Computed values

| compound | symmetry | case | functional | result |
|---|---|---|---|---|
| clean (110) surface of AlAs | - | neutral Si atom on As's site, 1.36 nm² cell | r²SCAN+rVV10 | Bader charge of Si in the top atomic layer -1.82 e; Bader atomic charge of Si in layer 3 -2.10 e; net atomic charge of Si from Bader analysis, fourth atomic layer -2.20 e; Bader charge of Si in the fifth subsurface layer -2.21 e |
| ordered Mg₀.₅Zn₀.₅O | Pmc2₁, orthorhombic | Si incorporated on the O sublattice (Si_O), an ordered alloy, on the 2a site with 2 Mg + 2 Zn neighbours at a mean 1.98 Å | r²SCAN | Bader charge of the Si atom in charge state +6 3.31 e; Bader charge of the Si atom in charge state +4 2.40 e; Bader charge of the Si atom in charge state +3 2.32 e; Bader charge of the Si atom in charge state +2 2.20 e |
| H-terminated (111) face of diamond | - | neutral Si atom on C's site, 0.88 nm² cell | r²SCAN+rVV10 | Bader charge of Si in the top atomic layer 2.95 e; Bader charge of the Si atom in the second atomic layer 3.03 e; Bader atomic charge of Si in layer 3 3.05 e; net atomic charge of Si from Bader analysis, fourth atomic layer 3.07 e; Bader charge of the Si atom (in the eighth atomic layer) 3.07 e |
| GeAsSe | Pnna, orthorhombic | Si interstitial defect (Siᵢ) | r²SCAN+rVV10 | Bader charge of the Si atom in charge state -1 1.11 e; Bader charge of the Si atom in charge state -2 1.23 e |